Simulation summary

C$_{14}$H$_{24}$Cu$_{2}$O$_{22}$ (space group P-1, No. 2) was studied in r2SCAN+rVV10, where its shortest H–O distance equals 0.97 Å, its shortest H–C distance equals 1.09 Å, its shortest C–O distance equals 1.24 Å and its shortest Cu–O distance equals 1.93 Å.
Within r²SCAN, CaCu4In8 (space group I4/mmm) is found to have an interband imaginary permittivity ε″ at 3 eV of 9.5 and an interband imaginary permittivity ε″ at 5 eV of 4.1.
Within HSE06, CrH$_{6}$Ra$_{2}$ (space group Fm-3m, No. 225) is found to have a calculated energy gap of 0.00 eV.
Sc3AuGe3 (space group C2/m) was studied in r²SCAN, where its average Bader volume per Sc atom equals 12.0 Å3, its average Bader volume per Au atom equals 24.3 Å3 and its average Bader volume per Ge atom equals 24.0 Å3.
TiTaPd4 (space group P4/mmm) was studied in r²SCAN, where its unscreened free-electron (Drude) plasma energy equals 4.06 eV, its unscreened plasma energy (minimum over polarisation directions) equals 3.36 eV, its lowest plasmon frequency equals 11.24 eV, its α$_{s}$ (opaque sample) equals 50 %, its visible light transmittance of a 10 nm film equals 19 % and its hyperbolic spectral bandwidth Δ(ħω) equals 0.00 eV.
Within r2SCAN+U+rVV10 shifted to the HSE06 gap, Ag$_{2}$Br$_{6}$Cs$_{2}$Mn (space group R-3m, No. 166) is found to have a n$_{o}$(589 nm) of 1.99 and a c-axis refractive index at 589 nm of 1.89.
CaMgCo2F8 (space group Cmmm) was studied in GW (G₀W₀@r2SCAN), where its calculated energy gap equals 6.63 eV.
Within r²SCAN, Al$_{4}$PtRhY$_{2}$ (space group Amm2, No. 38) is found to have a bulk modulus B of 99 GPa.
AgAs$_{4}$Cu$_{3}$Sr$_{2}$ (space group P-4m2, No. 115) was studied in r²SCAN, where its atomic volume equals 19.5 Å³ per atom.
Ag$_{3}$Y$_{3}$Zn$_{2}$ (space group P-62m, No. 189) was studied in r²SCAN, where its reflectance at a wavelength of 450 nm equals 61 %, its reflectance at a wavelength of 550 nm equals 57 %, its reflectance at a wavelength of 633 nm equals 50 % and its reflectance at a wavelength of 650 nm equals 50 %.
Within r²SCAN, Zr2Ni9Ge (space group P4/mmm) is found to have a plasma energy ħω_p of 2.11 eV, a root-mean-square Fermi velocity of 3.58 ×10⁵ m/s, a figure of merit ρ$_{0λ}$ of 40.8 ×10⁻¹⁶ Ω m², a minimum plasma frequency of 1.62 eV, a Drude plasma energy (maximum over directions) of 2.32 eV and a ρ$_{0λ}$ along the best axis of 32.5 ×10⁻¹⁶ Ω m².
AgGa$_{3}$Mg$_{2}$ (space group Pmm2, No. 25) was studied in r²SCAN, where its second-order elastic constant C$_{44}$ equals 18.8 GPa, its second-order elastic constant C$_{55}$ equals 13.5 GPa and its second-order elastic constant C$_{66}$ equals 14.4 GPa.